DFT results

r2SCAN+SOC gives Nb2GaC (R3m) a formation energy from the elements of -0.63 eV atom⁻¹.

BEEF-vdW gives Ti5Al3C (P63/mcm) (remark: doubtful: it includes the strain energy of another functional's geometry) a formation energy from the elements of -0.44 eV atom⁻¹.

MACE-MPA-0 (machine-learned potential) predicts that MgLaPd4In2 (R-3m) has a formation energy from the elements of -0.70 eV atom⁻¹.

MACE-MPA-0 (machine-learned potential) gives LaMoN2 (R-3m) a formation energy from the elements of -0.80 eV atom⁻¹.

optB86b-vdW gives TaW2Mo8 (C2/m) (remark: doubtful: it includes the strain energy of another functional's geometry) a formation energy from the elements of -0.05 eV atom⁻¹.

PET-OMat-S (machine-learned potential) gives Fe7V6 (R-3m) a formation energy from the elements of -0.12 eV atom⁻¹.

r2SCAN+rVV10 predicts that In3AlP2Sb2 (P-4m2) (remark: doubtful: it includes the strain energy of another functional's geometry) has a formation energy from the elements of -0.28 eV atom⁻¹.

PBEsol predicts that Ti2Fe (I4/mmm) has a formation energy from the elements of -0.27 eV atom⁻¹.